{"compound": "ordered Mg2PtIn0.5Al0.5", "space_group": "P-6m2", "method": "SevenNet-0 (machine-learned potential)", "lowest zone-centre optic mode frequency (negative when imaginary) [cm-1]": 54.63}
{"compound": "CrCo2", "space_group": "Cmcm", "method": "PBEsol", "lowest zone-centre optic mode frequency (negative when imaginary) [cm-1]": 152.8}
{"compound": "Ca6Pt5Ag", "space_group": "Cmmm", "method": "PET-OMat-S (machine-learned potential)", "lowest zone-centre optic mode frequency (negative when imaginary) [cm-1]": 21.09}
{"compound": "La6RuTe5", "space_group": "C2/m", "method": "PET-OMat-S (machine-learned potential)", "lowest zone-centre optic mode frequency (negative when imaginary) [cm-1]": 42.47}